Computed values

B2NAs (space group Pmn21) was studied in GGA-PBEsol, where its N(E) within ~0.2 eV of E_F equals 0.060 states/eV per atom.

Within GGA-PBEsol, magnesium metaphosphate (MgP2O6) (space group P-31m, No. 162) is found to have a bulk elastic modulus of 176 GPa.